Computed values

| crystal | symmetry | functional | total magnetic moment per atom [μB/atom] |
|---|---|---|---|
| Zn2InAsN4 | Pmn21 | DFT-r2SCAN | 0.0 |
| Y2TaO5 | P42/m, no. 84 | DFT-r2SCAN | 0.0 |
| Ga2SiTe5 | P-3m1 | r²SCAN+rVV10 | 0.0 |
| Ga2SiO5 | P-1, no. 2 | r²SCAN+rVV10 | 0.0 |